antiperovskite Ca₃SbN (temperature: 300) was studied in PET-OMAD, anharmonic (SCPH), static frequency at 300 K, on a structure that the potential relaxed and DFT didn't, where its static SCPH frequency of the lowest zone-center optical mode at 300 K using an MLIP equals 115 cm⁻¹.
Within PET-OMAD, anharmonic (SCPH), static frequency at 300 K, on a structure that the potential relaxed and DFT didn't, cubic Ca₄Ta₆O₁₉ (calcium tantalum oxide) (I23, No. 197) (temperature: 300) is found to have a static SCPH frequency of the lowest zone-center optical mode at 300 K using an MLIP of 47 cm⁻¹.
Within PET-OMat, anharmonic (SCPH), static frequency at 300 K, on a structure that the potential relaxed and DFT didn't, orthorhombic Rh₃SbTe (Cmcm, No. 63) (temperature: 300) is found to have a static SCPH frequency of the lowest zone-center optical mode at 300 K using an MLIP of 77 cm⁻¹.
Within PET-OMAD, anharmonic (SCPH), static frequency at 300 K, on a structure that the potential relaxed and DFT didn't, monoclinic Sc₂Se₂S (C2/m, No. 12) (temperature: 300) is found to have a static SCPH frequency of the lowest zone-center optical mode at 300 K using an MLIP of 95 cm⁻¹.